## MgCd3Zn2S6, (10-10) film, ~12 Å thick ({11-20} of the parent hexagonal lattice), outermost S replaced by O
HSEsol results
E_vac − E_VBM: 6.62 eV

## monoclinic BiTeS(001) in No. 12, 22.5-Å-thick slab
BLYP results
E_vac − E_VBM: 4.17 eV

## orthorhombic LaTaN2O(110) in No. 26, 9.9-Å-thick slab
HISS results
E_vac − E_VBM: 6.53 eV

## cubic IrPTe(001) in No. 198, 6.0-Å-thick slab
HSE results
E_vac − E_VBM: 5.30 eV

## tetragonal SrNi2P2(100) in No. 139, 3.9-Å-thick slab
r²SCAN results
E_vac − E_VBM: 4.66 eV

## hexagonal KZnP(11-20) in No. 187, 10.1-Å-thick slab
r²SCAN results
E_vac − E_VBM: 3.70 eV

## Mg2Cd3Te5 in I-4m2, (100) surface, 9.2 Å film
GGA-PBEsol results
E_vac − E_VBM: 5.53 eV

## monoclinic AsP in No. 10, sheet, 2 layers thick
PBEsol+D3(BJ) results
E_vac − E_VBM: 5.20 eV

## In3Ga3SSe5, sheet
LDA results
E_vac − E_VBM: 5.88 eV

## BiGaO3 in Pcca, (001) surface, 9.9 Å film
HISS results
E_vac − E_VBM: 5.58 eV

## monoclinic KTcO3(001) in No. 11, 13.0-Å-thick slab
HISS results
E_vac − E_VBM: 5.54 eV

## orthorhombic YSc2N3(100) in No. 63, 5.7-Å-thick slab
r²SCAN+D3(BJ) results
E_vac − E_VBM: 3.71 eV